{"compound": "amorphous ternary oxide containing indium and gallium in a mole ratio of 1 to 2", "system": "O atom (bonded to 1 In and 2 Ga; 2.67 Å from the defect) at an O vacancy holding two H (charge +2; as one H on metal and a hydroxyl; the missing O was bonded to 2 In and 1 Ga; nearest metals Ga at 1.9 Å, In at 2.3 Å, In at 2.4 Å, In at 3.4 Å and Ga at 3.5 Å)", "method": "r2SCAN meta-GGA", "remark": "not checked against measurements; a learned potential made the glass; includes a lasting rearrangement of the glass; without the cell's charged background, about 0.2 eV higher per unit of positive charge; with the core hole its sign may differ", "initial-state O 1s core-level binding energy shift relative to the O average in the defect-free film [eV]": 0.28, "initial-state O 1s core-level binding energy shift relative to the same atom in the defect-free structure [eV]": -0.06}
{"compound": "amorphous ternary oxide containing indium and gallium in a mole ratio of 2 to 1", "system": "O atom (bonded to 3 In; 3.80 Å from the defect) at an O vacancy holding two H (charge 0; as two H on metals; the missing O was bonded to 2 In and 1 Ga; nearest metals Ga at 1.9 Å, In at 2.0 Å, In at 2.1 Å, In at 3.4 Å and In at 3.8 Å)", "method": "r2SCAN meta-GGA", "remark": "not checked against measurements; a learned potential made the glass; the structure isn't a minimum in HSE06; includes a lasting rearrangement of the glass; with the core hole its sign may differ", "initial-state O 1s core-level binding energy shift relative to the O average in the defect-free film [eV]": -0.49, "initial-state O 1s core-level binding energy shift relative to the same atom in the defect-free structure [eV]": -0.18}